Calculated properties

Formula & Space group & System & Theory & Result \\
\hline
AgSnF$_{6}$ & P$\bar{1}$, #2 & - & DFT-HSE06 & computed direct gap E$_{g}$^dir 2.82 eV \\
Ruddlesden-Popper Ba$_{2}$SnO$_{4}$ & - & - & r2SCAN, quasi-harmonic to first order & average linear CTE at 300 K (r2SCAN) 10.5 ×10⁻⁶ K⁻¹; mean α$_{L}$ (r²SCAN, 300–1000 K) 11.5 ×10⁻⁶ K⁻¹; average Grüneisen parameter at 300 K (r2SCAN) 1.57; r2SCAN thermal pressure coefficient at 300 K 3.36 MPa/K; axial thermal expansivity along a at T = 300 K from r²SCAN 10.4 ×10⁻⁶ K⁻¹; linear thermal expansion coefficient along the b axis at 300 K (r2SCAN) 10.4 ×10⁻⁶ K⁻¹ \\
CaIn & I4/mmm, #139 & - & r2SCAN+rVV10 & rigidity modulus 24.8 GPa; tensile modulus 62 GPa \\
hexagonal MnNiGe & P6$_{3}$/mmc, #194 & (0001) slab & DFT-r2SCAN & electron work function 3.83 eV \\